Calculations on an MFM capacitor at V = 0 (film: Pca21 ZrO$_2$ (001), both electrodes: TiN (111) with Ti termination) (8 cation planes thick, rock-salt TiN strained to fit the film, abrupt single-domain model, polarization counted from cubic fluorite, with 1/2 N added for each outermost cation at its top interface, polarized away from the top interface) with PBEsol on r2SCAN+rVV10 geometries (remark: the same calculation in HSE06 missed its lab check; a band edge is near the Fermi level in r2SCAN+rVV10, so carriers may spill into the film; electrons in the film probably pin an interface's barrier) yield an electron SBH at the interface on the tail side of the polarization vector of 0.80 eV, a Φ$_n$ (P pointing toward the interface) of 0.25 eV, a p-type SBH (polarization away from the interface) of 3.06 eV and a hole Schottky barrier height with polarization pointing toward the interface of 3.61 eV.
With DFT-r2SCAN, we obtain for diffusion of the pair of substitutional Si and a vacancy on Ta sites along the (11-22) twin boundary in WC-type TaN (remark: not checked against measurements; not relaxed in its magnetic state) an excess migration barrier over bulk for the easiest direction of -1.22 eV and a migration barrier in the easiest direction minus the bulk's, plus the segregation energy of -4.78 eV.
With PBEsol on r2SCAN geometries, we obtain for a single interstitial Zn atom in a-SiBCN:H with 8% H (0 charge state, average over supercells) (remark: not checked against measurements; the glass is a bond-switching model; the guest binds to a flaw of the glass in some cells) a migration barrier over 10 Å from the lowest-energy site of 3.05 eV.
With HSE06 on r2SCAN+rVV10 geometries, we obtain for erbium-doped tetragonal HfO$_2$ (space group P42/nmc) with Er on 6.25% of its cation sites and compensating vacancies on 1.56% of its O sites (Hf$_{30}$Er$_2$O$_{63}$ SQS supercell, one configuration, matched to the polar phase's (111) plane at -2% biaxial strain, own lowest-energy orientation) (remark: not checked against measurements; the tetragonal cell is distorted, and is tetragonal only on average; 4f levels left out) a calculated band-gap energy (counting any defect levels) of 5.97 eV.
With ωB97M-V//ωB97X-D3(BJ), we obtain for the gas-phase dissociative electron attachment e⁻ + YCp2Br → YCp2 + Br⁻ (remark: not checked against measurements) a thermodynamic energy threshold E$_{thr}$ at 0 K of 1.69 eV.
With RPBE at r2SCAN's lattice, we obtain for In on Ga's site next to Li on Ga's site in wurtzite GaN (P63mc) (charge -2, Cs symmetry, local vibrational mode: the 3rd highest of 9, mostly of atoms other than the defect's Li) (remark: may lie within the host's longitudinal optical band) a harmonic wavenumber ν̃ of 730 1/cm.
Calculations on the bond-breaking step CH$_3$CH$_2$OH* → CH$_2$CH$_2$OH* + H* on oxygen-precovered ruthenium (0001), 9.8 O nm⁻² (1.02 nm² surface supercell) with RPBE//rev-vdW-DF2 (remark: not checked against measurements) yield a reaction energy with each species adsorbed separately of 1.05 eV.
Calculations on CH$_3$N(CH$_2$)CH$_2$CH$_2$N(CH$_3$)CH$_3$ on the Al-terminated (100) surface of NiAl with r2SCAN+rVV10//rev-vdW-DF2 (remark: the same calculation in rev-vdW-DF2 missed its lab check) yield a formation energy relative to CH$_4$(g), NH$_3$(g) and H$_2$(g) of 4.47 eV.
Calculations on the band of the bend of OH bonded to two Hf (mixed with the Hf-O stretch of OH bonded to two Hf; the 4th highest in wavenumber of 4 such; one mode per cell) at the reacting site after the step O-HfCl3* + H2O → O-HfCl2(OH)* + HCl (earlier: HfCl4 binds at O-H and loses Cl as HCl) on hydroxylated m-HfO$_2$($\bar{1}$11) surface (OH coverage: 2.3 nm⁻² terminal, 2.3 nm⁻² bridging) (1.3 nm² supercell) with rev-vdW-DF2 (remark: such values missed their lab check in r2SCAN+rVV10; the product may have lower forms) yield a band position (harmonic approximation) of 473 1/cm.
With DFT-r2SCAN, we obtain for Cr on Si's site in CoSi2 (Fm-3m) a net Bader charge of chromium of 0.84 e, a Cr magnetic moment of 0 μ_B, an Ω$_{rel}$ of 0.4 Å^3, a minimum Cr-Co distance of 2.25 Å and a minimum Cr-Si distance of 2.66 Å.
With RPBE//rev-vdW-DF2, we obtain for the reaction CH3CH2OH* → CH2CH2OH* + H* on Rh(111) precovered with 1.9 acac per nm² (1.57 nm² cell, acac: acetylacetonate) a transition-state energy relative to the separately adsorbed products of 0.74 eV.
With r2SCAN on HSE06 geometries, we obtain for Al on La's site next to Zr on La's site in hexagonal La2O3 (P-3m1) (charge 0, spin 1/2, about Cs symmetry, nucleus: Al with 4 O at 1.78 to 1.84 Å, 1 Zr at 3.12 Å and 2 La at 3.23 Å, part of the defect, 3.12 Å from the atom with the most spin) (remark: this charge is never the stable one; the isotropic part lacks core polarization) an isotropic component of the aluminum-27 hyperfine interaction of 42.1 MHz and a ²⁷Al anisotropic hyperfine constant b (A∥ = a + 2b) of 0.61 MHz.
Calculations on Be diffusing by the vacancy mechanism in MoC (P$\bar{6}$m2) (at a Mo lattice site with a paired Mo vacancy, rich limits bounded by the pure elements or by spontaneously forming vacancies, no competing compounds included) with optB86b-vdW on r2SCAN geometries (remark: the same calculation in r2SCAN missed its lab check; diffusion in real samples may be far faster) yield an activation energy of diffusion with equilibrium vacancies, Mo-rich of 8.24 eV and an activation energy of diffusion with equilibrium vacancies, C-rich of 7.79 eV.
With ωB97M-V/SMD//B3LYP-D4, we obtain for the aqueous cleavage of the Ge-O bond of Ge(SiH3)3-OH (a cluster model of SiGe) by HF (3 further explicit waters, etchant at 1 mol/L, direct path with no adduct) (remark: this method missed its lab check) a relative Gibbs energy of the pre-reactive complex (25 °C, separated reactants as zero) of 17.7 kJ mol⁻¹, a ΔG(25 °C) for separated reactants → TS (Ge–O cleavage with Ge–F formation and 4 H transfers) of 70.4 kJ mol⁻¹ and a Gibbs free energy of the product complex relative to the separated reactants at 25 °C of 2.2 kJ mol⁻¹.
Calculations on the reaction N-H* + Si3H8 → N-SiH2(SiH3)* + SiH4 (first ligand exchange) on β-Si$_3$N$_4$(0001) (NH$_2$: 6.0/nm², NH: 6.0/nm²) (1.50 nm² surface cell) with r2SCAN+rVV10 yield a zero-point vibrational energy (ZPVE) correction to the adsorption energy prior to reaction of 0.03 eV and a ZPE(separated products) − ZPE(separated reactants) of -0.08 eV.
With TASK, we obtain for an As vacancy near the interface of pseudomorphic In$_{0.5}$Ga$_{0.5}$P on GaAs(001) (7.7 Å from interface 1 on the GaAs side, site with 4 Ga neighbors) (remark: one site in one model; the defect moves or rebonds away from this site; not converged with the cell's size; the same calculation in HSE06 missed its lab check) a Hubbard U of the defect level, U_eff, with q = -1 as the middle charge state of 0.44 eV and a Hubbard U of the defect level, U_eff, with q = -2 as the middle charge state of -0.43 eV.
With r2SCAN+rVV10, we obtain for the reaction O-AlMeCl* + H → O-AlMe* + HCl (ligand's removal by a hydrogen atom; following O-H* + AlMe2Cl → O-AlMeCl* + CH4; the grafted Al is bonded to one O and one OH of the surface) on α-cristobalite SiO$_2$(101) surface with 4.9 single silanol groups/nm² (1.63 nm² surface cell) (remark: charges from the smooth valence density) a net charge on the reacting Al atom from Bader analysis of the transition state of 1.99 e, a net charge on the reacting Cl atom from Bader analysis of the transition state of -0.51 e and a net charge on the reacting H atom from Bader analysis of the transition state of 0.15 e.
Calculations on Ni$_\text{i}$ in α-Al$_2$O$_3$ (R$\bar{3}$c) (charge +2, spin 1, about S6 symmetry, nucleus: Al with 6 O at 1.81 to 2.08 Å, 2.83 Å from the atom with the most spin, mean of 6 alike) with DD-PBE0 on HSE06 geometries (remark: the isotropic part lacks core polarization) yield an isotropic component of the aluminum-27 hyperfine interaction of -0.96 MHz and a ²⁷Al anisotropic hyperfine constant b (A∥ = a + 2b) of 0.78 MHz.
With DFT-r2SCAN, we obtain for Rh on In's site in bixbyite In2O3 (Ia-3) (on the In site with 6 O neighbours at a mean 2.18 Å, net spin 1 μB at charge +1 and 0 μB at charge 0) (remark: such values missed their lab check) a Franck–Condon energy E$_{FC}$ in final charge state +1, from the ground-state geometry of initial charge state 0 of 0.55 eV, a S$_{HR}$ in charge state +1, from the geometry of charge state 0 of 10, an effective phonon energy at charge +1, +1/0 configuration coordinate of 46 meV, a Franck–Condon energy E$_{FC}$ in final charge state 0, from the ground-state geometry of initial charge state +1 of 0.60 eV, a S$_{HR}$ in charge state 0, from the geometry of charge state +1 of 11 and an effective phonon energy at charge 0, +1/0 configuration coordinate of 46 meV.
Calculations on a Ga atom (bonded to 4 O; 3.46 Å from the defect) at an O vacancy holding two H (charge +2; as one H on metal and a hydroxyl; the missing O was bonded to 3 Ga; nearest metals Ga at 1.8 Å, Ga at 2.3 Å, Ga at 2.7 Å, Ga at 3.0 Å and Ga at 3.0 Å) in amorphous In-Ga oxide (In:Ga = 1:2) with HSE06 on r2SCAN geometries (remark: such values missed their lab check; a learned potential made the glass) yield a ⁷¹Ga quadrupolar coupling constant C_Q of -17.8 MHz.
Calculations on Cr$_\text{B}$ in c-BN (charge -2, spin 5/2, about Td symmetry, nucleus: N with 4 B at 1.56 to 1.57 Å, 4.69 Å from the atom with the most spin, mean of 4 alike) with DFT-HSE06 yield a principal component of A(¹⁴N) with the smallest absolute value of 0.61 MHz, an intermediate-magnitude principal value of the ¹⁴N hyperfine tensor of 0.61 MHz, a ¹⁴N HFC tensor principal value of greatest magnitude of 0.74 MHz and a core contribution to A$_{iso}$(¹⁴N) of 0.02 MHz.
With DFT-HSE06, we obtain for the Se$_\text{Si}$-S$_\text{Si}$ associate in diamond cubic Si (Fd$\bar{3}$m) (lowest-energy configuration for each charge state) a formation energy change ΔE$_{form}$ at the VBM for defect charge +2 and a -1.5% hydrostatic change in cell volume of 58 meV, a formation energy change ΔE$_{form}$ at the VBM for defect charge +2 and a +1.5% hydrostatic change in cell volume of -59 meV, a formation energy shift for q = +2 at E$_F$ = E$_V$ under -2% in-plane biaxial strain on (001), energetically preferred orientation of 258 meV, a formation energy shift for q = +2 at E$_F$ = E$_V$ under +2% in-plane biaxial strain on (001), energetically preferred orientation of 212 meV, a change in defect formation energy at -1% strain under uniaxial stress along [110] for charge state +2, most favorable orientation, Fermi level at the VBM of 104 meV and a change in defect formation energy at +1% strain under uniaxial stress along [110] for charge state +2, most favorable orientation, Fermi level at the VBM of -12 meV.
Calculations on the reaction CH2CCH* → CHCCH* + H* on Hf/N-terminated HfN(100) with r2SCAN+rVV10//rev-vdW-DF2 (remark: not checked against measurements) yield a reaction energy with each species adsorbed separately of -0.05 eV.
With rev-vdW-DF2, we obtain for an ordered monolayer of the alcohol C12H26O (R-OH → RO* + H*, R = dodecyl, H* on a surface anion) on pristine (100) face of MgO (remark: not checked against measurements; a small difference, which magnifies errors; at one density or more, protons moved, so the layer isn't quite the equation's product) a reaction energy per additional molecule as coverage goes from 3.25 to 3.79 nm⁻² (negative if favourable) of -1.6 eV and a reaction energy per additional molecule as coverage goes from 3.79 to 4.55 nm⁻² (negative if favourable) of -2.3 eV.
Calculations on a 6-atom Nb cluster on bare GaAs(110) with r2SCAN+rVV10 (remark: this method missed its lab check; reactions weren't searched for, so a lower one may exist) yield a ΔE (surface-bond-breaking vs lowest-energy intact configuration) of -3.03 eV.
With PBEsol ΔSCF on r2SCAN+rVV10 geometries, we obtain for an O atom (bonded to C; O-C 1.14 Å) of intact adsorbed Ni(CO)4 on clean NiSi(010) surface (indexed in Pnma with b as the shortest axis) (at a coverage of 0.89/nm²) (remark: its lab check passed, but had no case like this; the thin slab distorts; the surface is metastable, as it has a lower form; partly dissociated, with a bond stretched by over 18%; at best metastable, as a reacted form is lower; a charge-transfer final state, so the main line may lie higher) an E$_B$(O 1s) (E$_F$ = 0, calibrated to one experimental line) of 533.21 eV.
Calculations on an In atom (with a share of the trapped electrons; neighbours O at 2.06, 2.14 and 2.17 Å; nearest metal In at 2.84 Å; 1.57 Å from the defect) at an O vacancy with one H 4.2 Å away (charge -1; as H on metal; the missing O was bonded to 2 In and 1 Zn; the metals nearest to the vacant site are In at 1.6 Å, In at 1.8 Å, Zn at 2.2 Å, Zn at 2.6 Å and In at 3.4 Å) in amorphous InGaZnO4 of low density (5.24 g/cm³) with DFT-r2SCAN (remark: such values missed their lab check, which had only other elements; a learned potential made the glass; metals trap two of the electrons, and in HSE06 such forms are almost never as stable as charge +1) yield a nuclear quadrupole interaction constant C_Q(¹¹⁵In) of 294 MHz and a η$_Q$ of 0.30.
Calculations on the Mg$_\text{C}$-Al$_\text{C}$ associate in diamond (C) (charge +1, spin 1, about C3v symmetry, nucleus: C with 3 C at 1.49 to 1.51 Å and 1 Mg at 1.99 Å, with the most spin, mean of 3 alike) with DFT-HSE06 yield a smallest-magnitude principal value of the ¹³C hyperfine tensor of 27.9 MHz, a ¹³C hyperfine principal value A$_2$ (intermediate in magnitude) of 28.3 MHz, a principal ¹³C hyperfine coupling constant of largest magnitude of 105 MHz and a core spin-polarisation contribution to the ¹³C Fermi contact term of -29.5 MHz.
Calculations on aqueous [Ce(C3H3O4)(H2O)7]³⁺ (tricapped trigonal prismatic, singlet, ligand bound by 2 carboxyl O, protonated at carboxyl O; ligand, in any protonation state: malonate) with ωB97M-V/SMD//B3LYP-D4 with 12 explicit outer waters yield a total intrinsic atomic orbital (IAO) charge on the outer waters of 0.92 e.
With DFT-r2SCAN, we obtain for the La$_\text{Hf}$-B$_\text{Si}$ associate in HfSiO$_4$ (I4$_1$/amd) (charge 0, Cs symmetry, local vibrational mode: the 3rd highest of 3, in a phonon gap) a fraction of the mode's kinetic energy on one O atom 1.57 Å from the defect B atom of 0.32, a fraction of the mode's kinetic energy on one O atom 1.50 Å from the defect B atom of 0.26, a fractional contribution of the defect's boron atom to the kinetic energy of the mode of 0.20, a fractional contribution to the mode's kinetic energy from the larger contributor of 2 oxygen atoms 1.38 Å from the defect's boron of 0.09 and a fraction of the mode's kinetic energy on an O atom 1.38 Å from the defect's B (smaller fraction of 2 such atoms) of 0.09.
With DFT-HSE06, we obtain for a Si vacancy near the interface of SiO2 on 4H-SiC(11-20) (0.7 Å into the 4H-SiC from interface 2, at a site bonded to 3 C + 1 O) (remark: one site in one model; the defect moves or rebonds away from this site; includes a wider rearrangement of the stack; its rebonding leaves an atom further out short of a bond; not converged with the cell's size; a broken-symmetry spin state; this method missed its lab check) a Hubbard U of the defect level, U_eff, with q = +1 as the middle charge state of 1.70 eV.
With RPBE//r2SCAN+rVV10, we obtain for the etch step (*NH)2(*O)Si(OH) + HF(g) + NH3(g) → (*NH)2SiF(OH) + *OH + NH3(g) (HF breaking the Si-O back bond, with NH3 as the proton's relay) on a-Si$_2$N$_2$O (1.7 NH$_2$ nm⁻², 3.4 OH nm⁻², 3.4 NH nm⁻²) (site: Si, initial bonds: O 1.62 Å, O 1.66 Å, N 1.70 Å, N 1.73 Å, bond broken: 1.66 Å, cell area: 1.18 nm²) (remark: r2SCAN+rVV10 missed its lab check on barriers; a higher saddle may lie on the way; its edge-sharing tetrahedra may be unusually reactive; one patch of a glass that a learned potential made; one site of one small amorphous model; the surface is metastable, as it has a lower form) a ΔE$_{TS}$ vs. isolated reactants of 0.66 eV and a reverse barrier from the adsorbed products of 1.34 eV.